Task: estimate the DFT-HSE06 result for MoNaO2 (P-1).
Answer: computed least direct gap 1.95 eV

Q: What does DFT-HSE06 give for ZnWN2 (P63mc)?
A: The computed least direct gap is 1.88 eV, the density is 10.97 g/cm³ and the energy above competing phases is 6 meV/atom.